DFT results

Task: estimate the DFT (PBEsol) result for a single W adatom on Cu(100) with Co in a quarter of its top layer (remark: not checked against measurements; a lower route may have been missed; a lower site may have been missed; the adatom is metastable, as it's lower once it enters or rearranges the surface; probably depends on the cell's size; functionals disagree on its spin; the added element's arrangement is assumed).
Answer: activation barrier for atomic exchange between the adatom and the surface layer 0.506 eV

Q: What does RPBE give for a lone Si ad-atom on Al(100) (remark: the same calculation in r2SCAN+rVV10 missed its lab check on barriers; may be too low, as the atom has already sunk at this saddle)?
A: The activation barrier for atomic exchange between the adatom and the surface layer is 0.404 eV.